Computed values

low-density a-InGaZnO$_{4}$ (ρ = 5.24 g/cm³), In atom (neighbours O at 2.11, 2.11, 2.12, 2.24 and 2.39 Å; nearest metal Ga at 2.87 Å; 4.89 Å from the defect) at an O vacancy holding one H (charge 0; as H on metal; the missing O was bonded to 1 In, 1 Ga and 1 Zn; nearest metals In at 1.5 Å, Ga at 1.8 Å, Zn at 2.2 Å, Zn at 3.4 Å and Zn at 3.5 Å) by r²SCAN (remark: a learned potential made the glass; this form is never the stable one in HSE06) → spin-up minus spin-down s-electron count in the atomic PAW sphere 0.007 electrons, n$_{p}$↑ − n$_{p}$↓ within the atomic PAW sphere 0.003 electrons, local d spin magnetization in the PAW sphere 0.000 electrons